We ran r2SCAN on BiIrS in Pca21 and found that its volume per atom is 20 A^3/atom.

We ran r2SCAN on KIn4S5Cl in P2_1/m and found that its volume per atom is 24 A^3/atom.